r2SCANh run on GeBr3 (R-3), lattice fixed to that of SiBr3 finished: calculated bandgap = 3.80 eV